tetragonal MgLi6Zn [No. 123], keeping the MgAg6Zn lattice / DFT (LDA) / calculated E_gap: 0.00 eV
trigonal SrCdZnAs2 [No. 156], biaxially strained by +3% in the (0001) plane / PBEsol+U (remark: without LO-TO splitting) / ω_max(Γ): 181 cm⁻¹
orthorhombic Na5MnO4 [No. 31], spin-polarized, FM / PW91 / highest spin moment of any atom: 3.334 μ_B
trigonal ScGa3Al2N6 [No. 156] / HSE03 / calculated E_gap: 3.48 eV
rhombohedral Zr5C3Si2 [No. 166], under 3 GPa / DFT (LDA) / a: 3.262 Å / cell parameter along the c axis: 47.90 Å / theoretical density: 6.189 g cm⁻³ / mean nearest-neighbour distance: 2.367 Å / shortest C nearest-neighbour distance: 2.236 Å / longest C–neighbour distance in the first coordination sphere: 2.332 Å
trigonal HfGe2SiO8 [No. 143] / DFT-PBE / volume per atom: 19.9 Å^3/atom
L21 Cu2CoSn / rSCAN (remark: not the ground state) / N(E) within ~0.2 eV of EF: 0.869 states/eV per atom / mean carrier speed at the Fermi energy: 3.251 10⁵ m/s / spin polarization near the Fermi level: -67.99 % / highest spin moment of any atom: 1.460 μ_B
monoclinic soda ash, biaxially strained by +1% in the (010) plane / DFT-PBE (remark: doubtful) / directionally averaged hole effective mass (harmonic mean): 3.106 m_0